## TlInCuCl2Br2 (space group Cmcm)
PET-MAD-S 1.6 (machine-learned potential) results
E_form: -0.86 eV atom⁻¹

## CHI3 (space group P63), at 3 GPa
SCAN results
hole effective mass (harmonic mean over directions): 0.612 m_0

## RbMg4Sb3 (space group P4/mmm), -1% uniaxial strain along [001]
DFT (r2SCAN) results
hole effective mass (harmonic mean over directions): 0.557 m_0
ΔE vs. the undeformed cell: 0.325 meV per atom
longitudinal stress in uniaxial tension (+) or compression (−): -0.334 GPa

## Sr3ScPt4 (space group P4/mmm)
SevenNet-0 (machine-learned potential) results
E_form: -0.85 eV atom⁻¹

## ZrGeSi4N8 (space group I-4)
GFN1-xTB (tight binding) results
minimum optical phonon frequency ω_min at the Γ point (imaginary modes negative): 82.49 1/cm

## Ga2Al4N3P3 (space group Cm)
DFT (r2SCAN) results
E_form: -0.77 eV atom⁻¹

## C7H10Se5 (space group P1)
G0W0+BSE results
exciton binding energy (lowest direct state): 1.470 eV

## Ti7As (space group I4/mmm)
PET-MAD-S 1.6 (machine-learned potential) results
G_H: 28.21 GPa
Young's modulus E in the Hill approximation: 77.19 GPa
elastic tensor component C11: 105.6 GPa
elastic tensor component C12: 97.50 GPa
elastic tensor component C13: 82.07 GPa
elastic tensor component C33: 147.7 GPa